Computed values

crystal & symmetry & case & functional & remark & result \\
\hline
CaPtPb2O6 & Cmmm & at 7.5 GPa & HSE & without LO-TO splitting & highest Γ-point phonon frequency 702 1/cm \\
zinc-blende BeSe & F$\bar{4}$3m & -1.2% equibiaxial strain in (111) & GGA-PBEsol & - & lowest zone-center optical phonon frequency (negative if imaginary) 521.1 1/cm \\
tetragonal CdHg$_3$S$_4$ & I$\bar{4}$2m & - & PET-OMat-S+D3(BJ) (machine-learned potential) & - & V/N 25.8 Å^3/atom \\
monoclinic GaSeI & C2/m & - & DD-r2SCANH & - & theoretical minimum direct band gap 2.756 eV \\